First-principles data

Crystal; Space group; System; Method; Remark; Result
α-cristobalite SiO2(101) with 4.9 single silanols per nm²; -; "band of the skeletal bend at CH bonded to two C and Ru (mixed with the bend of CH bonded to two C and Ru; skeletal bend at Ru bonded to five C and two O; the higher in wavenumber of 2 such; one mode per cell) at the reacting site before the step O-Ru(C5H5)* + HCOOH → O-Ru(O2CH)* + CpH (earlier: RuCp2 binds at O-H and loses Cp as CpH), 1.6 nm² cell"; PBEsol; not checked against measurements; infrared intensity per cell for polarization perpendicular to the surface 2.4 km/mol
Ga-Zn-O in the amorphous phase (Ga:Zn at. ratio 5:1); -; O atom (neighbours Ga at 1.79 Å (which has 4 O), Zn at 1.96 Å (4 O), Zn at 1.99 Å (4 O), Zn at 2.38 Å (5 O)), defect-free, quenched sample 6, 1 eV broadening, energy scale calibrated to ZnO's measured peak; r²SCAN with half a core hole; "such values missed their lab check; a learned potential made the glass"; "O K-edge XANES onset energy at σ = 0.25 Mb 532.31 eV; centre of gravity of the oxygen K-edge X-ray absorption spectrum over 528–548 eV 538.94 eV; photon energy of the 1st of 2 absorption maxima at the oxygen K edge 535.5 eV; energy of the 2nd of 2 peaks in the O K-edge XANES 538.0 eV"
ruthenium monosilicide (RuSi); Pm3̄m; vacancy-assisted Ge migration, on Ru's site, paired with a vacancy of Ru; PBEsol on r²SCAN geometries; "not checked against measurements; an upper bound; activation energies built on it missed their lab check"; "migration barrier in all three dimensions 3.19 eV; highest saddle-point energy for solute jumps, relative to the most stable solute–vacancy pair 0.74 eV"
clean RuAl(110) surface; -; ordered monolayer of the thiol C11H24OS (R-SH → RS* + ½ H2, R = 11-hydroxyundecyl); r²SCAN+rVV10 on rev-vdW-DF2 geometries; "not checked against measurements; r2SCAN+rVV10's magnetism here may be an artefact; a small difference, which magnifies errors"; "ΔE_rxn per additional molecule for a coverage change from 3.19 to 3.99 nm⁻² (exothermic if negative) -3.6 eV; ΔE_rxn per additional molecule for a coverage change from 3.99 to 5.32 nm⁻² (exothermic if negative) -2.7 eV"
uncovered (101̄0) surface of hexagonal wurtzite-type ZnO; -; ordered monolayer of the alcohol C18H38O (R-OH → RO* + H*, R = octadecyl, H* on a surface anion), 4.47 molecules per nm², 3 per cell; BEEF-vdW on rev-vdW-DF2 geometries; "not checked against measurements; protons moved, so the layer isn't quite the equation's product"; average reaction energy per adsorbate (uncoated surface and gas as reference, negative = favourable) -2.20 eV
2H-MoS2; P63/mmc; F on S's site next to N on S's site, 2H polytype, at the measured lattice, charge -1, Cs symmetry, local vibrational mode: the highest of 5; PBEsol; -; harmonic frequency ω 592 cm⁻¹
In-Ga-O in the amorphous phase (In:Ga at. ratio 2:1); -; "O atom (bonded to 1 In and 2 Ga; 2.34 Å from the defect) at interstitial H (charge +1; as a hydroxyl; nearest metals In at 2.5 Å, In at 2.7 Å, Ga at 2.7 Å, In at 2.7 Å and In at 2.9 Å)"; HSE06 on r²SCAN geometries; "such values missed their lab check; a learned potential made the glass"; oxygen-17 quadrupolar coupling C_Q 3.09 MHz
Ga-Zn-O in the amorphous phase (Ga:Zn at. ratio 2:1); -; Ga atom (bonded to 4 O at 1.82 to 1.90 Å) (the 3rd highest in coupling of 4 such), defect-free, quenched sample 7; r²SCAN with semicore states; "such values missed their lab check; a learned potential made the glass"; C_Q(⁷¹Ga) 14.1 MHz
Cl(ads) as an atomic adsorbate on Al-terminated Ni₂Al₃(101̄1); -; -; detailed balance with unit sticking on RPBE//rev-vdW-DF2; the same calculation in rev-vdW-DF2 missed its lab check on binding energies; "common logarithm of the desorption rate coefficient k_des in s⁻¹ at 200 °C -27.9; common logarithm of the desorption rate coefficient k_des in s⁻¹ at 300 °C -20.6; common logarithm of the desorption rate coefficient k_des in s⁻¹ at 400 °C -15.4"
hydroxylated (111) surface of bixbyite-type In₂O₃ with a bridging OH coverage of 3.4 nm⁻²; -; "surface O atom (bonded to H and In, and to Zn of the adsorbate; 0.8 Å above the adsorbate-free surface's top heavy atom) beside the adsorbed product of the step O-ZnEt* + H2O → O-Zn(OH)* + C2H6 (earlier: ZnEt2 binds at O-H and loses Et as C2H6), coverage 0.56 per nm²"; r²SCAN on r²SCAN+rVV10 geometries; the product may have lower forms; "Bader charge on O in the ground state -1.27 e; Bader charge on core-ionised O, counting the hole's positive charge -0.80 e"
the reaction Co(CH2CHCH2)* + H* → Co* + CH3CHCH2* on Co/Si-terminated CoSi2(110); -; -; r²SCAN+rVV10//rev-vdW-DF2; this method puts whole depositions too far uphill; reaction energy at infinite separation of the adsorbed species -0.76 eV
hydroxylated α-Al₂O₃(11̄02) surface with 4.1 terminal and 4.1 bridging OH groups per nm²; -; "C atom (bonded to O and 2 C; one of 2 alike) of intact adsorbed acetylacetone (enol), coverage 0.82 per nm²"; PBEsol ΔSCF on r²SCAN+rVV10 geometries; "at best metastable, as a reacted form is lower; less sure, as electrons probably drifted into a level that the hole pulls down"; EB(C 1s) (adsorbate-free surface E_vac = 0, calibrated to one experimental line) 292.36 eV